First-principles data

| Compound | Space group | Theory | Atomic volume [Å3/atom] |
|---|---|---|---|
| K₂CaGeO₄ | I4̄ | DFT (PBEsol) | 17.4 |